With Stillinger-Weber (force field), we obtain for zincblende CdS [F-43m, cubic] (+3% (001) biaxial strain) a total energy per atom referenced to zero strain of 15.65 meV atom⁻¹ and a mean in-plane stress (negative in compression) of 3.231 GPa.